{"compound": "a shorted capacitor of wurtzite ZnO (0001) between Ni(111) electrodes", "system": "8 cation planes thick, fcc Ni strained to fit the film, abrupt single-domain model, planes counted from the interface that the polarization points away from", "method": "r2SCAN+rVV10", "remark": "not checked against measurements", "LDOS at E_F (cation plane 1) [per eV per cation]": 0.015, "LDOS at E_F (cation plane 2) [per eV per cation]": 0.0027, "LDOS at E_F (cation plane 3) [per eV per cation]": 0.0011, "LDOS at E_F (cation plane 4) [per eV per cation]": 0.00044, "LDOS at E_F (cation plane 5) [per eV per cation]": 0.00024, "LDOS at E_F (cation plane 6) [per eV per cation]": 0.00084}
{"compound": "(001)-oriented SrRuO3/P4mm-PbTiO3/SrRuO3 heterostructure with RuO2-terminated electrodes under short-circuit boundary conditions", "system": "17 cation planes thick, ending in PbO, cubic perovskite SrRuO3 strained to fit the film, abrupt single-domain model, with La in place of all the outermost cations at its top interface, polarized away from the top interface, planes counted from the interface that the polarization points away from", "method": "r2SCAN+rVV10", "remark": "not checked against measurements", "LDOS at E_F (cation plane 1) [per eV per cation]": 0.10, "LDOS at E_F (cation plane 2) [per eV per cation]": 0.0089, "LDOS at E_F (cation plane 3) [per eV per cation]": 0.00069, "LDOS at E_F (cation plane 4) [per eV per cation]": 0.00014, "LDOS at E_F (cation plane 5) [per eV per cation]": 1.3e-05, "LDOS at E_F (cation plane 6) [per eV per cation]": 5.9e-06}
{"compound": "short-circuited TiN(111)/Pca2_1-Hf0.5Zr0.5O2(001)/TiN(111) heterostructure with each electrode terminated by its Ti plane", "system": "8 cation planes thick, ordered alloy, rock-salt TiN strained to fit the film, single domain, polarization counted from cubic fluorite, with Al in place of all the outermost cations and 1/2 O removed for each outermost cation at its top interface, polarized toward the top interface, planes counted from the interface that the polarization points away from", "method": "r2SCAN+rVV10", "remark": "not checked against measurements; an interface reacted", "LDOS at E_F (cation plane 1) [per eV per cation]": 0.23, "LDOS at E_F (cation plane 2) [per eV per cation]": 0.013, "LDOS at E_F (cation plane 3) [per eV per cation]": 0.0018, "LDOS at E_F (cation plane 4) [per eV per cation]": 0.00020, "LDOS at E_F (cation plane 5) [per eV per cation]": 0.00034, "LDOS at E_F (cation plane 6) [per eV per cation]": 0.0030}
{"compound": "Pca2_1 HfO2(111) ferroelectric capacitor with Ag(111) electrodes under short-circuit boundary conditions", "system": "6 cation planes thick, fcc Ag strained to fit the film, abrupt single-domain model, polarization counted from cubic fluorite, planes counted from the interface that the polarization points away from", "method": "r2SCAN+rVV10", "remark": "not checked against measurements; the electrode is strained by up to 7.0%; an electrode reconstructed", "LDOS at E_F (cation plane 1) [per eV per cation]": 0.022, "LDOS at E_F (cation plane 2) [per eV per cation]": 0.0012, "LDOS at E_F (cation plane 3) [per eV per cation]": 8.2e-05, "LDOS at E_F (cation plane 4) [per eV per cation]": 0.00021, "LDOS at E_F (cation plane 5) [per eV per cation]": 0.0045, "LDOS at E_F (cation plane 6) [per eV per cation]": 0.081}
{"compound": "a shorted capacitor of wurtzite Al0.67Sc0.33N (0001) between Ti-ended TiN(111) electrodes", "system": "8 cation planes thick, ordered alloy with zigzag chains of the rarer cation, rock-salt TiN strained to fit the film, single domain, with Al in place of the metal of the electrode's first plane at its top interface, polarized toward the top interface, planes counted from the interface that the polarization points away from", "method": "r2SCAN+rVV10", "remark": "not checked against measurements; the electrode is strained by up to 5.6%", "LDOS at E_F (cation plane 1) [per eV per cation]": 0.091, "LDOS at E_F (cation plane 2) [per eV per cation]": 0.012, "LDOS at E_F (cation plane 3) [per eV per cation]": 0.0016, "LDOS at E_F (cation plane 4) [per eV per cation]": 0.00017, "LDOS at E_F (cation plane 5) [per eV per cation]": 0.00011, "LDOS at E_F (cation plane 6) [per eV per cation]": 0.00035}
{"compound": "wurtzite-phase AlN(0001) film with top and bottom RhAl(110) electrodes shorted together", "system": "8 cation planes thick, CsCl-type RhAl strained to fit the film, abrupt single-domain model, polarized from bottom to top, with one N moved from the film's outermost layer into the electrode at the top interface, one per 83 Å², neutral cell, planes counted from the interface that the polarization points away from", "method": "r2SCAN+rVV10", "remark": "not checked against measurements; the electrode is strained by up to 6.4%", "LDOS at E_F (cation plane 1) [per eV per cation]": 0.0051, "LDOS at E_F (cation plane 2) [per eV per cation]": 0.00090, "LDOS at E_F (cation plane 3) [per eV per cation]": 8.6e-05, "LDOS at E_F (cation plane 4) [per eV per cation]": 1.5e-05, "LDOS at E_F (cation plane 5) [per eV per cation]": 4.5e-05, "LDOS at E_F (cation plane 6) [per eV per cation]": 0.00048}
{"compound": "KNbO3(001) thin-film capacitor (polar tetragonal P4mm phase) with Ni-terminated NiAl(001) electrodes at zero bias (short circuit)", "system": "16 cation planes thick, ending in NbO2 below and KO above, CsCl-type NiAl strained to fit the film, abrupt single-domain model, polarized toward the top interface, planes counted from the interface that the polarization points away from", "method": "r2SCAN+rVV10", "remark": "not checked against measurements", "LDOS at E_F (cation plane 1) [per eV per cation]": 0.23, "LDOS at E_F (cation plane 2) [per eV per cation]": 0.0031, "LDOS at E_F (cation plane 3) [per eV per cation]": 0.017, "LDOS at E_F (cation plane 4) [per eV per cation]": 0.00023, "LDOS at E_F (cation plane 5) [per eV per cation]": 0.0062, "LDOS at E_F (cation plane 6) [per eV per cation]": 0.00013}
{"compound": "a shorted capacitor of tetragonal (P4mm) BaTiO3 (001) between Cr(001) electrodes", "system": "16 cation planes thick, ending in TiO2 below and BaO above, bcc Cr strained to fit the film, abrupt single-domain model, polarized away from the top interface, planes counted from the interface that the polarization points away from", "method": "r2SCAN+rVV10", "remark": "not checked against measurements", "LDOS at E_F (cation plane 1) [per eV per cation]": 0.039, "LDOS at E_F (cation plane 2) [per eV per cation]": 0.40, "LDOS at E_F (cation plane 3) [per eV per cation]": 0.0055, "LDOS at E_F (cation plane 4) [per eV per cation]": 0.53, "LDOS at E_F (cation plane 5) [per eV per cation]": 0.0053, "LDOS at E_F (cation plane 6) [per eV per cation]": 0.32}
{"compound": "wurtzite-phase AlN(0001) layer between two nickel (001) contacts held at the same potential", "system": "8 cation planes thick, fcc Ni strained to fit the film, abrupt single-domain model, planes counted from the interface that the polarization points away from", "method": "r2SCAN+rVV10", "remark": "not checked against measurements; the electrode is strained by up to 5.8%", "LDOS at E_F (cation plane 1) [per eV per cation]": 0.0070, "LDOS at E_F (cation plane 2) [per eV per cation]": 0.00075, "LDOS at E_F (cation plane 3) [per eV per cation]": 7.6e-05, "LDOS at E_F (cation plane 4) [per eV per cation]": 1.2e-05, "LDOS at E_F (cation plane 5) [per eV per cation]": 4.4e-05, "LDOS at E_F (cation plane 6) [per eV per cation]": 0.00033}
{"compound": "Pca2_1 Hf0.5Zr0.5O2(111) ferroelectric capacitor with Ir(111) electrodes under short-circuit boundary conditions", "system": "6 cation planes thick, ordered alloy, fcc Ir strained to fit the film, abrupt single-domain model, polarization counted from cubic fluorite, with 1/2 O removed and 1/2 F added for each outermost cation at its top interface, polarized away from the top interface, planes counted from the interface that the polarization points away from", "method": "r2SCAN+rVV10", "remark": "not checked against measurements", "LDOS at E_F (cation plane 1) [per eV per cation]": 0.052, "LDOS at E_F (cation plane 2) [per eV per cation]": 0.0027, "LDOS at E_F (cation plane 3) [per eV per cation]": 0.00013, "LDOS at E_F (cation plane 4) [per eV per cation]": 0.00017, "LDOS at E_F (cation plane 5) [per eV per cation]": 0.0038, "LDOS at E_F (cation plane 6) [per eV per cation]": 0.067}
{"compound": "shorted capacitor of tetragonal (P4mm) PbZr0.5Ti0.5O3 (001) between Ru(0001) electrodes", "system": "11 cation planes thick, ending in (Zr,Ti)O2, ordered alloy, hcp Ru strained to fit the film, abrupt single-domain model, planes counted from the interface that the polarization points away from", "method": "r2SCAN+rVV10", "remark": "not checked against measurements", "LDOS at E_F (cation plane 1) [per eV per cation]": 0.069, "LDOS at E_F (cation plane 2) [per eV per cation]": 0.0045, "LDOS at E_F (cation plane 3) [per eV per cation]": 0.0024, "LDOS at E_F (cation plane 4) [per eV per cation]": 0.00015, "LDOS at E_F (cation plane 5) [per eV per cation]": 0.00011, "LDOS at E_F (cation plane 6) [per eV per cation]": 2.5e-05}
{"compound": "wurtzite-phase AlN(0001) layer between two aluminum (111) contacts held at the same potential", "system": "8 cation planes thick, fcc Al strained to fit the film, abrupt single-domain model, polarized from bottom to top, with one N vacancy in the outermost layer at the bottom interface, one per 58 Å², neutral cell, planes counted from the interface that the polarization points away from", "method": "r2SCAN+rVV10", "remark": "not checked against measurements; an electrode reconstructed", "LDOS at E_F (cation plane 1) [per eV per cation]": 0.0048, "LDOS at E_F (cation plane 2) [per eV per cation]": 0.00043, "LDOS at E_F (cation plane 3) [per eV per cation]": 4.3e-05, "LDOS at E_F (cation plane 4) [per eV per cation]": 7.4e-06, "LDOS at E_F (cation plane 5) [per eV per cation]": 3.7e-05, "LDOS at E_F (cation plane 6) [per eV per cation]": 0.00028}
{"compound": "short-circuited RuO2(100)/ZrO2(001)/RuO2(100) capacitor with O-terminated electrodes and monoclinic P21/c ZrO2", "system": "8 cation planes thick, clamped to the polar phase's lattice, twofold axis a along the polar phase's long axis, rutile RuO2 strained to fit the film, abrupt single-domain model, planes counted from an interface, mean of both sides", "method": "r2SCAN+rVV10", "remark": "not checked against measurements; an electrode reconstructed", "LDOS at E_F (cation plane 1) [per eV per cation]": 0.030, "LDOS at E_F (cation plane 2) [per eV per cation]": 0.0014, "LDOS at E_F (cation plane 3) [per eV per cation]": 0.00013, "LDOS at E_F (cation plane 4) [per eV per cation]": 9.2e-06}
{"compound": "a shorted capacitor of polar (Pca21) Hf0.5Zr0.5O2 (001) between O-ended RuO2(100) electrodes", "system": "8 cation planes thick, ordered alloy, rutile RuO2 strained to fit the film, abrupt single-domain model, polarization counted from cubic fluorite, with 1 O added for each outermost cation at its top interface, polarized away from the top interface, planes counted from the interface that the polarization points away from", "method": "r2SCAN+rVV10", "remark": "not checked against measurements", "LDOS at E_F (cation plane 1) [per eV per cation]": 0.036, "LDOS at E_F (cation plane 2) [per eV per cation]": 0.0028, "LDOS at E_F (cation plane 3) [per eV per cation]": 0.00032, "LDOS at E_F (cation plane 4) [per eV per cation]": 2.6e-05, "LDOS at E_F (cation plane 5) [per eV per cation]": 1.6e-05, "LDOS at E_F (cation plane 6) [per eV per cation]": 0.00016}
{"compound": "wurtzite-phase Al0.67Sc0.33N(0001) layer between two platinum (111) contacts held at the same potential", "system": "8 cation planes thick, ordered alloy with zigzag chains of the rarer cation, fcc Pt strained to fit the film, single domain, with 1/3 F added for each outermost cation at its top interface, polarized toward the top interface, planes counted from the interface that the polarization points away from", "method": "r2SCAN+rVV10", "remark": "not checked against measurements", "LDOS at E_F (cation plane 1) [per eV per cation]": 0.020, "LDOS at E_F (cation plane 2) [per eV per cation]": 0.0037, "LDOS at E_F (cation plane 3) [per eV per cation]": 0.00038, "LDOS at E_F (cation plane 4) [per eV per cation]": 8.2e-05, "LDOS at E_F (cation plane 5) [per eV per cation]": 4e-05, "LDOS at E_F (cation plane 6) [per eV per cation]": 0.00030}